Calculated properties

At the ωB97X-D3(BJ) level, the protonolysis reaction MoCl₅(g) + HBr(g) → MoBrCl₄(g) + HCl(g) shows a S(TS) − S(separated reactants) at 298 K and 1 bar on the doublet spin surface of -153.9 J/(mol K) and a ZPE(TS) − ΣZPE(isolated reactants) for the doublet path of -2.3 kJ/mol.
At the r²SCAN level, the recoil ejection of ZnCl from the surface of initially bare wurtzite ZnO(10-10), then modified (O replaced by 2 Cl: 0.7 per nm²) (kick along the outward normal to the group ZnCl as a whole with ligands that it shared with its neighbours, which has 2 Zn-O, 1 Zn-Cl and 1 Cl-Zn bonds to the surface and whose Zn lies 1.71 Å below the highest atom, 1.34 nm² cell at 0 K) shows an average net atomic charge (Bader) per Cl atom bonded to it before the recoil is applied of -0.62 e, an average net atomic charge (Bader) per O atom bonded to it before the recoil is applied of -1.26 e and an average net atomic charge (Bader) per Zn atom bonded to it before the recoil is applied of 1.26 e.
According to GGA-PBEsol, magnesium- and zirconium-codoped wurtzite GaN, with 8.33% and 8.33% of cation sites occupied, respectively ((0001) film with ε_xx = ε_yy = 0% in the film plane, one Ga₄₀Mg₄Zr₄N₄₈ SQS supercell, all dipoles reversed together via the layered hexagonal structure) (remark: the same calculation in r2SCAN+rVV10 missed its lab check; real films switch at far lower fields) has an intrinsic coercive field from the maximum slope of the switching path, forward of 33.4 MV/cm and an intrinsic coercive field for backward switching, from the steepest slope of the energy path of 33.2 MV/cm.
According to G0W0@ωB97X-D3(BJ)//ωB97X-D3(BJ), gaseous Pt(C2H4)(CO)3 (name: tricarbonyl(ethylene)platinum) (remark: not checked against measurements) has an IE of occupied level 13, numbered from the top with degenerate levels merged of 24.8 eV and an IE of occupied level 14, numbered from the top with degenerate levels merged of 34.8 eV.
According to r²SCAN on HSE06 geometries, a substitutional Cd impurity at the In site paired with a substitutional C impurity at the P site in cubic InP (space group F4̄3m, cubic) (charge -1, spin 1/2, about C3v symmetry, nucleus: P with 4 In at 2.55 to 2.61 Å, 3.93 Å from the atom with the most spin, mean of 3 alike) (remark: the isotropic part lacks core polarization) has an isotropic ³¹P hyperfine coupling constant of 47.6 MHz and a ³¹P anisotropic hyperfine coupling constant b (A∥ = a + 2b) of 15.6 MHz.
At the rev-vdW-DF2 level, Sc(Me-amd)Cp2 adsorbed on Al/Sc-terminated Al3Sc(111) precovered with 15.3 Al per nm² (2.03 nm² cell, Me-amd: N,N'-dimethylacetamidinate) (remark: the surface itself rearranges; the layer rearranges into a higher form than its reference, and a lower one may exist) shows a q_ads (Bader) of -0.10 e, an adsorption-induced work function shift Δφ of -0.70 eV and a largest harmonic frequency of the adsorbed species of 3154 cm-1.
At the HSE06 on r²SCAN+rVV10 geometries level, wurtzite ZnO with 16.7% Mn on the cation sublattice (cell and ions relaxed to zero stress, single Zn₄₀Mn₈O₄₈ SQS cell) (remark: this method missed its lab check; a structure has almost no gap, so the k-mesh may be too coarse) shows a calculated band-gap energy (counting any defect levels) of 1.35 eV.
According to GGA-PBEsol, grain boundary diffusion of F along the Σ3(111)[11̄0] symmetric tilt boundary of fcc Al (remark: the same calculation in r2SCAN missed its lab check) has an Arrhenius activation energy for diffusion along [11̄0], including any point-defect formation term of 0.59 eV, an Arrhenius activation energy for diffusion along [112̄], including any point-defect formation term of 0.59 eV, an activation energy in the easiest direction minus the bulk value of -0.04 eV and an activation energy of the triple product sδD_gb minus that of bulk diffusion (easiest direction) of -0.10 eV.
According to RPBE on rescaled r²SCAN geometries, a freestanding (100) thin film (t = 1.47 nm) of Cu-Al compound Cu₃Al (space group Pmmn, orthorhombic) (a shorter than b, 7 atomic layers, 300 K, current along [001]) (remark: not checked against measurements) has a Sharvin conductance per unit width with E_F shifted by -0.2 eV of 15.4 G₀/nm, a Sharvin conductance per unit width with E_F shifted by -0.1 eV of 15.2 G₀/nm, a Sharvin conductance per unit width with E_F shifted by +0.1 eV of 16.5 G₀/nm and a Sharvin conductance per unit width with E_F shifted by +0.2 eV of 16.3 G₀/nm.
At the HISS level, a near-interface Si vacancy at SiO₂ on Si(001) (model 3) (interface 1, 2.1 Å deep in Si, site with Si coordination number 4, μ_e at the VBM of Si, Si as the atomic reservoir) (remark: one site in one model; the defect moves or rebonds away from this site; includes a wider rearrangement of the stack; its rebonding leaves an atom further out short of a bond; not checked against measurements) shows an E^f (q = +2) of 1.53 eV, an E^f (q = +1) of 1.51 eV, an E^f (q = 0) of 2.28 eV and an E^f (q = -1) of 3.17 eV.
According to r²SCAN molecular dynamics, the recoil ejection of SiI from the surface of Si(100)-(2×1), with one H on each dimer atom, then modified (H replaced by I: 3.4 per nm²) (kick along the outward normal to the group SiI as a whole, which has 3 Si-Si bonds to the surface and whose Si lies 2.27 Å below the highest atom, 1.18 nm² cell at 0 K, one trajectory after a recoil of 31.27 eV, the departing fragment being the kicked atoms with any ligands that hung on them, less any that have broken away) has a Δz of the departing fragment at 62.62 fs of 3.55 Å, a Δz of the departing fragment at 72.15 fs of 4.04 Å and a Δz of the departing fragment at 140.83 fs of 4.54 Å.
According to HSE, V_O–N complex near the a-HfO₂/a-In₂O₃ interface (d_int = 6.5 Å (in a-In₂O₃, from interface #1)) (remark: one site in one model; one charge is only metastable; the glass itself may hold the carrier; the defect moves or rebonds away from this site; includes a wider rearrangement of the stack; an unsure charge correction; its depth differs with its charge; this method missed its lab check) has a thermodynamic transition level ε(+5/+4) relative to the valence band maximum of amorphous In₂O₃ of 2.60 eV.
According to harmonic transition-state theory on RPBE//rev-vdW-DF2, the reaction Ni(NO)* → Ni* + NO* on Al-terminated Ni2Al3(10-11) (remark: a ligand is bound by another atom than usual) has a log10 of the forward rate constant in s⁻¹ at 200 °C of 9.7, a log10 of the forward rate constant in s⁻¹ at 300 °C of 10.3 and a log10 of the forward rate constant in s⁻¹ at 400 °C of 10.7.
According to r²SCAN, a substitutional Mn impurity at the Ga site paired with a substitutional Be impurity at the Ga site in wurtzite GaN (space group P6₃mc, hexagonal) (most stable geometry for each charge state) (remark: not checked against measurements) has a relaxation volume in charge state 0 of -7.6 Å3, a strain derivative of the formation energy in charge state 0 under tensile biaxial strain in the (001) plane of 127 meV/%, a strain derivative of the defect formation energy for uniaxial stress along [100] (tensile strain positive), charge state 0, minimum over defect orientations of 0 meV/% and a maximum ∂E_form/∂ε over orientations, uniaxial tension along [100] with lateral relaxation, charge state 0 of 64 meV/%.
According to CCSD(T)//ωB97X-D3(BJ), gaseous AsMe2(OSiMe3) (name: dimethyl(trimethylsiloxy)arsine) (remark: not checked against measurements; the ion is at best metastable) has an adiabatic electron affinity (optimised anion fragmented but still loosely held together) of -0.29 eV and a vertical photodetachment energy of the anion (loosely associated fragments) of 1.91 eV.
According to RPBE ΔSCF on r²SCAN+rVV10 geometries, a C atom (bonded to 3 H and C; one of 8 alike) of intact adsorbed Hf(NEt2)4 on Ru(0001)-p(2×2)-O (θ = 1/4, hcp sites) (at a coverage of 0.57/nm²) (remark: its lab check passed, but had no case like this; the hole is probably overscreened in this small cell; a charge-transfer final state, so the main line may lie higher) has a C 1s binding energy (referenced to the Fermi level, calibrated to one measured line) of 285.11 eV.
At the level of a mean-field microkinetic model on rev-vdW-DF2 (worse than guessing on published processes), thermal ALD of HfN on Hf/N-terminated HfN(100) from HfBr4, then (CH3)2NNH2 (doses: 10 Pa for 2 s then 100 Pa for 10 s, with 5 s purges) (remark: this model missed its lab check; the model lacks some of a nitride's states, so a lack of growth may be false; no growth of HfN; that may be false, as this functional puts deposition too far uphill) shows a net Hf GPC at 400 °C of 0.025 atoms/nm² and a net N GPC at 400 °C of 0.034 atoms/nm².
According to ωB97M-V/SMD//B3LYP-D4, INT2 for Si–Ge bond cleavage in Si(GeH₃)(OH)₂-GeH₃ (SiGe cluster model) by aqueous OH⁻ (4 further explicit waters, etchant at 1 mol/L, associative path; at this point: with the bond broken and a new group on the center) has an intrinsic atomic orbital (IAO) charge on the Si center of 1.54 e and an intrinsic atomic orbital (IAO) charge of the departing germanium of -0.37 e.
According to r²SCAN, a Ga atom (neighbours O at 1.90, 1.98, 1.99, 2.03, 2.05 and 2.11 Å; nearest metal In at 3.04 Å; 2.22 Å from the defect) at interstitial H (charge +1; as a hydroxyl; nearest metals Ga at 2.2 Å, In at 2.6 Å, In at 3.0 Å, Ga at 3.1 Å and In at 3.2 Å) in amorphous In-Ga oxide (In:Ga = 3:1) (remark: not checked against measurements; a learned potential made the glass; without the cell's charged background, about 0.2 eV higher per unit of positive charge; with the core hole its sign may differ) has an initial-state ΔBE(Ga 1s) vs. the Ga mean in the defect-free film of 0.13 eV and a Ga 1s binding energy shift in the initial-state approximation, relative to the same atom without the defect of 0.42 eV.
At the PBEsol on r²SCAN+rVV10 geometries level, a free-standing (101) film of 6 cation layers cut from tetragonal (P42/nmc) ZrO2 (indexed on a 3.6 × 3.6 × 5.2 Å cell, bare, doped with 1 La for Zr and 1 F for O per 45 Å² cell, dopants in the outermost cation layer) (remark: the same calculation in r2SCAN+rVV10 missed its lab check) shows a segregation energy relative to the film center (negative if favorable) of -1.945 eV per La.
At the optB88-vdW//rev-vdW-DF2 level, cyclo[CH₂CH₂CHCHCH₂CHCHCH]* → cyclo[CH₂CHCHCH₂CHCHCHCH]* + H* on Rh(100) (remark: not checked against measurements) shows a reaction energy E_rxn, non-interacting separate adsorbates of -0.52 eV.
According to r²SCAN, an O atom (bonded to 1 In, 1 Ga and 2 Zn; 2.53 Å from the defect) at an O vacancy with one H 2.4 Å away (charge -1; as H on metal; the missing O was bonded to 2 In, 1 Ga and 1 Zn; the metals nearest to the vacant site are In at 1.5 Å, In at 1.8 Å, Zn at 2.6 Å, Ga at 2.9 Å and Zn at 3.7 Å) in amorphous In-Ga-Zn oxide (In:Ga:Zn = 5:1:3) (remark: not checked against measurements; a learned potential made the glass; it may ionize in a larger cell; metals trap two of the electrons, and in HSE06 such forms are almost never as stable as charge +1; without the cell's charged background, about 0.2 eV higher per unit of positive charge; with the core hole its sign may differ) has an initial-state ΔBE(O 1s) vs. the O mean in the defect-free film of 0.00 eV and an O 1s binding energy shift in the initial-state approximation, relative to the same atom without the defect of -0.27 eV.
At the r²SCAN on HSE06 geometries level, a substitutional Co impurity at the Hf site in zircon-type HfO₄Si (charge -1, spin 2, about C2v symmetry, nucleus: O with 1 Si at 1.63 Å, 1 Co at 2.07 Å and 1 Hf at 2.23 Å, 2.07 Å from the atom with the most spin, mean of 2 alike) shows a ¹⁷O quadrupole coupling constant of -3.79 MHz and a site spin magnetisation (Voronoi-cell integration) of 0.115 electrons.
According to HISS, a substitutional W impurity at the In site paired with a substitutional F impurity at the O site in indium gallium zinc oxide InGaZnO₄ (space group P2/m, monoclinic) (cation-ordered model, In site with 6 nearest-neighbour O averaging 2.19 Å, O site with 1 Ga and 3 In nearest neighbours averaging 2.15 Å, net spin moment 1 μB for charge +3 and 2 μB for charge +2) (remark: the pair isn't bound at some charges) has a total mass-weighted distortion ΔQ (+3/+2) of 4.45 amu^½ Å and a maximum displacement of any atom between the q = +3 and q = +2 geometries of 0.42 Å.